Computed values

tin cadmium telluride (SnCdTe₂) (space group R-3m, #166), (11-20) face, 8.6 Å thin film by PBE (remark: doubtful: it includes the strain energy of another functional's geometry) → surface energy σ 0.14 J/m²
titanium iridium oxide (TiIrO₄) (space group Cmmm, #65), neutral vacant oxygen site (next to 2 Ir and 1 Ti), 24 atoms per supercell by PBE → D(E) averaged from about 0.4 eV below to about 0.4 eV above EF 0.447 states/eV per atom